[scalar-relativistic r2SCAN] single gas-phase pair of neutral Ru and La atoms, lowest-energy electronic solution found, interaction potential in units of the bare nucleus–nucleus Coulomb energy (remark: not checked against measurements; r2SCAN's free La atom has a configuration that isn't the lowest in CCSD(T)): screening function Φ(R = 1.8 Å) = -0.000163, screening function Φ(R = 2 Å) = -0.000305
[scalar-relativistic r2SCAN] single gas-phase pair of neutral Ca and Ag atoms, lowest-energy electronic solution found, interaction potential in units of the bare nucleus–nucleus Coulomb energy (remark: not checked against measurements): screening function Φ(R = 0.25 Å) = 0.180, screening function Φ(R = 0.3 Å) = 0.144, screening function Φ(R = 0.35 Å) = 0.113, screening function Φ(R = 0.4 Å) = 0.0905, screening function Φ(R = 0.45 Å) = 0.0736, screening function Φ(R = 0.5 Å) = 0.0607
[scalar-relativistic r2SCAN] an isolated pair of neutral Tc and In atoms, lowest electronic state found, the interaction energy over the bare nuclei's repulsion (remark: not checked against measurements): screening function Φ(R = 0.8 Å) = 0.0155, screening function Φ(R = 0.9 Å) = 0.0107, screening function Φ(R = 1 Å) = 0.00756
[scalar-relativistic r2SCAN] single gas-phase pair of neutral Ru and Pb atoms, lowest-energy electronic solution found, interaction potential in units of the bare nucleus–nucleus Coulomb energy (remark: not checked against measurements): screening function Φ(R = 0.9 Å) = 0.00820, screening function Φ(R = 1 Å) = 0.00579
[scalar-relativistic r2SCAN] single gas-phase pair of neutral Fe and Sr atoms, lowest-energy electronic solution found, interaction potential in units of the bare nucleus–nucleus Coulomb energy (remark: not checked against measurements): screening function Φ(R = 2 Å) = 6.89e-05, screening function Φ(R = 2.2 Å) = 6.43e-06, screening function Φ(R = 2.4 Å) = -9.65e-05
[scalar-relativistic r2SCAN] single gas-phase pair of neutral Mg and Kr atoms, lowest-energy electronic solution found, interaction potential in units of the bare nucleus–nucleus Coulomb energy (remark: not checked against measurements): screening function Φ(R = 1.8 Å) = 0.00168, screening function Φ(R = 2 Å) = 0.00101, screening function Φ(R = 2.2 Å) = 0.000639, screening function Φ(R = 2.4 Å) = 0.000423, screening function Φ(R = 2.6 Å) = 0.000289, screening function Φ(R = 2.8 Å) = 0.000199
[scalar-relativistic r2SCAN] isolated neutral Rb–Rb atom pair, lowest-energy electronic solution found, interaction potential in units of the bare nucleus–nucleus Coulomb energy (remark: not checked against measurements): screening function Φ(R = 1.3 Å) = 0.00473, screening function Φ(R = 1.4 Å) = 0.00368, screening function Φ(R = 1.5 Å) = 0.00286, screening function Φ(R = 1.6 Å) = 0.00222, screening function Φ(R = 1.8 Å) = 0.00134, screening function Φ(R = 2 Å) = 0.000802
[scalar-relativistic r2SCAN] single gas-phase pair of neutral Tc and Pb atoms, lowest-energy electronic solution found, interaction potential in units of the bare nucleus–nucleus Coulomb energy (remark: not checked against measurements): screening function Φ(R = 0.4 Å) = 0.0629, screening function Φ(R = 0.45 Å) = 0.0494, screening function Φ(R = 0.5 Å) = 0.0394, screening function Φ(R = 0.6 Å) = 0.0262, screening function Φ(R = 0.7 Å) = 0.0178, screening function Φ(R = 0.8 Å) = 0.0120
[scalar-relativistic r2SCAN] an isolated pair of neutral Zr and Lu atoms, lowest electronic state found, the interaction energy over the bare nuclei's repulsion (remark: not checked against measurements; r2SCAN's free Zr atom has a configuration that isn't the lowest in CCSD(T)): screening function Φ(R = 1.1 Å) = 0.00359, screening function Φ(R = 1.2 Å) = 0.00247, screening function Φ(R = 1.3 Å) = 0.00171, screening function Φ(R = 1.4 Å) = 0.00117, screening function Φ(R = 1.5 Å) = 0.000791, screening function Φ(R = 1.6 Å) = 0.000520
[scalar-relativistic r2SCAN] single gas-phase pair of neutral Te and Ta atoms, lowest-energy electronic solution found, interaction potential in units of the bare nucleus–nucleus Coulomb energy (remark: not checked against measurements): screening function Φ(R = 0.9 Å) = 0.00755, screening function Φ(R = 1 Å) = 0.00536
[scalar-relativistic r2SCAN] single gas-phase pair of neutral Sr and Y atoms, lowest-energy electronic solution found, interaction potential in units of the bare nucleus–nucleus Coulomb energy (remark: not checked against measurements): screening function Φ(R = 0.3 Å) = 0.131, screening function Φ(R = 0.35 Å) = 0.102, screening function Φ(R = 0.4 Å) = 0.0815, screening function Φ(R = 0.45 Å) = 0.0671, screening function Φ(R = 0.5 Å) = 0.0537, screening function Φ(R = 0.6 Å) = 0.0349
[scalar-relativistic r2SCAN] single gas-phase pair of neutral H and Kr atoms, lowest-energy electronic solution found, interaction potential in units of the bare nucleus–nucleus Coulomb energy (remark: not checked against measurements): screening function Φ(R = 0.6 Å) = 0.0672, screening function Φ(R = 0.7 Å) = 0.0480, screening function Φ(R = 0.8 Å) = 0.0343, screening function Φ(R = 0.9 Å) = 0.0250, screening function Φ(R = 1 Å) = 0.0186, screening function Φ(R = 1.1 Å) = 0.0142
[scalar-relativistic r2SCAN] single gas-phase pair of neutral Be and Ru atoms, lowest-energy electronic solution found, interaction potential in units of the bare nucleus–nucleus Coulomb energy (remark: not checked against measurements): screening function Φ(R = 0.4 Å) = 0.114, screening function Φ(R = 0.45 Å) = 0.0924, screening function Φ(R = 0.5 Å) = 0.0755, screening function Φ(R = 0.6 Å) = 0.0519, screening function Φ(R = 0.7 Å) = 0.0360, screening function Φ(R = 0.8 Å) = 0.0246
[scalar-relativistic r2SCAN] single gas-phase pair of neutral Li and As atoms, lowest-energy electronic solution found, interaction potential in units of the bare nucleus–nucleus Coulomb energy (remark: not checked against measurements): screening function Φ(R = 0.35 Å) = 0.141, screening function Φ(R = 0.4 Å) = 0.118, screening function Φ(R = 0.45 Å) = 0.0989, screening function Φ(R = 0.5 Å) = 0.0830, screening function Φ(R = 0.6 Å) = 0.0575, screening function Φ(R = 0.7 Å) = 0.0397
[scalar-relativistic r2SCAN] single gas-phase pair of neutral As and Pt atoms, lowest-energy electronic solution found, interaction potential in units of the bare nucleus–nucleus Coulomb energy (remark: not checked against measurements): screening function Φ(R = 0.35 Å) = 0.0834, screening function Φ(R = 0.4 Å) = 0.0654, screening function Φ(R = 0.45 Å) = 0.0519, screening function Φ(R = 0.5 Å) = 0.0413, screening function Φ(R = 0.6 Å) = 0.0259, screening function Φ(R = 0.7 Å) = 0.0169
[scalar-relativistic r2SCAN] single gas-phase pair of neutral Sc and Hg atoms, lowest-energy electronic solution found, interaction potential in units of the bare nucleus–nucleus Coulomb energy (remark: not checked against measurements): screening function Φ(R = 1.3 Å) = 0.00266, screening function Φ(R = 1.4 Å) = 0.00196, screening function Φ(R = 1.5 Å) = 0.00145, screening function Φ(R = 1.6 Å) = 0.00107, screening function Φ(R = 1.8 Å) = 0.000563, screening function Φ(R = 2 Å) = 0.000279
[scalar-relativistic r2SCAN] single gas-phase pair of neutral B and Cs atoms, lowest-energy electronic solution found, interaction potential in units of the bare nucleus–nucleus Coulomb energy (remark: not checked against measurements): screening function Φ(R = 1.2 Å) = 0.00914, screening function Φ(R = 1.3 Å) = 0.00657, screening function Φ(R = 1.4 Å) = 0.00469, screening function Φ(R = 1.5 Å) = 0.00332, screening function Φ(R = 1.6 Å) = 0.00231, screening function Φ(R = 1.8 Å) = 0.000979
[scalar-relativistic r2SCAN] single gas-phase pair of neutral Zr and Xe atoms, lowest-energy electronic solution found, interaction potential in units of the bare nucleus–nucleus Coulomb energy (remark: not checked against measurements; r2SCAN's free Zr atom has a configuration that isn't the lowest in CCSD(T)): screening function Φ(R = 1.8 Å) = 0.000923, screening function Φ(R = 2 Å) = 0.000502, screening function Φ(R = 2.2 Å) = 0.000260, screening function Φ(R = 2.4 Å) = 0.000123, screening function Φ(R = 2.6 Å) = 5.15e-05, screening function Φ(R = 2.8 Å) = 1.6e-05
[scalar-relativistic r2SCAN] single gas-phase pair of neutral Ar and Cu atoms, lowest-energy electronic solution found, interaction potential in units of the bare nucleus–nucleus Coulomb energy (remark: not checked against measurements): screening function Φ(R = 0.2 Å) = 0.261, screening function Φ(R = 0.25 Å) = 0.203, screening function Φ(R = 0.3 Å) = 0.157, screening function Φ(R = 0.35 Å) = 0.123, screening function Φ(R = 0.4 Å) = 0.0984, screening function Φ(R = 0.45 Å) = 0.0807
[scalar-relativistic r2SCAN] an isolated pair of neutral Al and Rh atoms, lowest electronic state found, the interaction energy over the bare nuclei's repulsion (remark: not checked against measurements): screening function Φ(R = 1.8 Å) = -0.000352, screening function Φ(R = 2 Å) = -0.000679
[scalar-relativistic r2SCAN] single gas-phase pair of neutral Se and Sr atoms, lowest-energy electronic solution found, interaction potential in units of the bare nucleus–nucleus Coulomb energy (remark: not checked against measurements): screening function Φ(R = 2.2 Å) = -0.000287, screening function Φ(R = 2.4 Å) = -0.000445
[scalar-relativistic r2SCAN] single gas-phase pair of neutral Cl and Os atoms, lowest-energy electronic solution found, interaction potential in units of the bare nucleus–nucleus Coulomb energy (remark: not checked against measurements): screening function Φ(R = 0.7 Å) = 0.0216, screening function Φ(R = 0.8 Å) = 0.0149, screening function Φ(R = 0.9 Å) = 0.0102
[scalar-relativistic r2SCAN] an isolated pair of neutral Ar and Rb atoms, lowest electronic state found, the interaction energy over the bare nuclei's repulsion (remark: not checked against measurements): screening function Φ(R = 0.2 Å) = 0.252, screening function Φ(R = 0.25 Å) = 0.193, screening function Φ(R = 0.3 Å) = 0.151, screening function Φ(R = 0.35 Å) = 0.122, screening function Φ(R = 0.4 Å) = 0.101, screening function Φ(R = 0.45 Å) = 0.0818
[scalar-relativistic r2SCAN] an isolated pair of neutral P and Nb atoms, lowest electronic state found, the interaction energy over the bare nuclei's repulsion (remark: not checked against measurements): screening function Φ(R = 1.1 Å) = 0.00870, screening function Φ(R = 1.2 Å) = 0.00598, screening function Φ(R = 1.3 Å) = 0.00402, screening function Φ(R = 1.4 Å) = 0.00262, screening function Φ(R = 1.5 Å) = 0.00159, screening function Φ(R = 1.6 Å) = 0.000747